Simulation summary

Crystal & Case & Theory & Remark & Bader charge of the reacting O atom at the transition state [e] & Bader charge of the reacting Cl atom at the transition state [e] \\
\hline
amorphous HfO₂ with 6.7 OH/nm² & reaction HfCl4 → HfCl3* + Cl* at a full inhibitor layer of dichlorodimethylsilane (bound by SiMe2Cl2 + H* → SiC2H6Cl* + HCl; 3.3 per nm²), less one molecule per cell,, slab cell with a surface area of 1.19 nm² & r²SCAN+rVV10 & an unconfirmed saddle; one patch of a glass that a learned potential made & -1.29 & -0.70 \\